tetragonal Cs2ORb4 in I4/mmm, tetragonal by r²SCAN => shear elastic modulus 2 GPa, Young's modulus (Y) 5 GPa
orthorhombic BGa3O6 in Pnma, orthorhombic by r²SCAN => shear elastic modulus 96 GPa, Young's modulus (Y) 251 GPa
TmMn6Ge6 in P6/mmm by r²SCAN => shear elastic modulus 99 GPa, Young's modulus (Y) 240 GPa
tetragonal Si10TaV2W2 in I4/mmm, tetragonal by r²SCAN => shear elastic modulus 177 GPa, Young's modulus (Y) 414 GPa
HfTa3N6 in P21/m by r²SCAN => shear elastic modulus 150 GPa, Young's modulus (Y) 386 GPa
tetragonal Cu4MnTe4 in I-42m, tetragonal by r2SCAN+U => shear elastic modulus 21 GPa, Young's modulus (Y) 57 GPa
monoclinic CaHf4O12Sr3 in Pm, monoclinic by r²SCAN => shear elastic modulus 97 GPa, Young's modulus (Y) 243 GPa
Ti6InBi in Amm2 by GGA-PBEsol => shear elastic modulus 51 GPa, Young's modulus (Y) 133 GPa
monoclinic CuNi9Ta2 in C2/m, monoclinic by r²SCAN => shear elastic modulus 78 GPa, Young's modulus (Y) 209 GPa
rhombohedral ordered Zr0.5Ti0.5C in R-3m, rhombohedral by r²SCAN => shear elastic modulus 175 GPa, Young's modulus (Y) 423 GPa
tetragonal AsCuSiZr in P4/nmm, tetragonal by r²SCAN => shear elastic modulus 83 GPa, Young's modulus (Y) 206 GPa
tetragonal Al4In4Mn4Y in I4/mmm, tetragonal by r²SCAN => shear elastic modulus 52 GPa, Young's modulus (Y) 128 GPa
orthorhombic GeNV3 in Cmcm, orthorhombic by GGA-PBEsol => shear elastic modulus 91 GPa, Young's modulus (Y) 238 GPa
monoclinic Ag7Pt4 in Cm, monoclinic by GGA-PBEsol => shear elastic modulus 52 GPa, Young's modulus (Y) 140 GPa
tetragonal Be2GaLiTe4 in I-42m, tetragonal by r²SCAN => shear elastic modulus 26 GPa, Young's modulus (Y) 65 GPa
tetragonal Cu2GaInS4 in I-4, tetragonal by r²SCAN => shear elastic modulus 32 GPa, Young's modulus (Y) 85 GPa
Sc5O6 in C2/m by r²SCAN => shear elastic modulus 106 GPa, Young's modulus (Y) 262 GPa
orthorhombic CuFeO3 in Pnma, orthorhombic by r2SCAN+U => shear elastic modulus 27 GPa, Young's modulus (Y) 67 GPa
FeSi-type OsSi in P213, cubic by r²SCAN => shear elastic modulus 88.1 GPa, Young's modulus (Y) 234 GPa
monoclinic Mg4S6Si in Cc, monoclinic by r²SCAN => shear elastic modulus 21 GPa, Young's modulus (Y) 54 GPa
orthorhombic NiSr4Zn3 in Pmm2, orthorhombic by r²SCAN => shear elastic modulus 12 GPa, Young's modulus (Y) 31 GPa
monoclinic Li4Ni3O16Ti5 in Cm, monoclinic by r2SCAN+U => shear elastic modulus 69 GPa, Young's modulus (Y) 178 GPa
dolomite-type B2MgO6Sn by r2SCAN+rVV10 => shear elastic modulus 93 GPa, Young's modulus (Y) 234 GPa
PdAu4In2 in I4/mmm by r²SCAN => shear elastic modulus 18 GPa, Young's modulus (Y) 50 GPa